Calculated properties

VTiSi2C4 (No. 156) / BLYP / atomic volume: 11.8 Å³/atom
NiPdIn2 (No. 123) / GAM / atomic volume: 17.3 Å³/atom
HgZn4SSe4 (No. 160), (10-10) in-plane biaxial strain of -1% / hybrid DFT (HSE06) / atomic volume: 23.4 Å³/atom
LuTaAs2 (No. 194) / r2SCAN+rVV10 / atomic volume: 19.6 Å³/atom
ZrSn2Ga (I4/mmm) / hybrid DFT (HSE06) / atomic volume: 21.5 Å³/atom
Al3B2As4Sb (R3m) / DFT-PBEsol / atomic volume: 20.0 Å³/atom
ScAl2N3 (No. 187), -1.5% uniaxial strain parallel to [1-100] / hybrid DFT (HSE06) / atomic volume: 11.0 Å³/atom
Pb2Sn2SSe3 (No. 25), +1.5% uniaxial strain parallel to [010] / BEEF-vdW / atomic volume: 29.9 Å³/atom